Task: estimate the r2SCAN result for tetragonal NaGdCr2O8 (space group I-4m2, No. 119).
Answer: Curie-Weiss temperature θCW -0.12 K

Q: What does r2SCAN give for orthorhombic FeRh5 (space group Cmmm, No. 65)?
A: The density of states at the Fermi level is 1.04 per eV per atom.

Task: estimate the r2SCAN result for trigonal Sc2Mg (space group P-3m1, No. 164).
Answer: width of the hyperbolic frequency range 0.00 eV and average interband ε₂ between 800 and 2500 nm 33

Q: What does r2SCAN+U shifted to the HSE06 gap give for triclinic Y4MgV3O12 (space group P-1, No. 2)?
A: The n(0) is 2.15, the ε∞ is 4.63, the refractive index at 589 nm is 2.50, the Δn(λ → ∞) is 0.129, the refractive-index anisotropy at 589 nm is 0.700 and the direct-transition absorption onset at α = 1 × 10⁴ cm⁻¹ is 2.09 eV.